Simulation summary

compound  symmetry  case  method  result
Ag2Mg4CaSr  #25  -  r2SCAN  E_f -0.15 eV per atom
AlGa2CrO6  #146  neutral vacancy on the Ga sublattice (site 2 of 2), 40-atom cell, μi = μi(pure element)  PBEsol  ΔEf 4.13 eV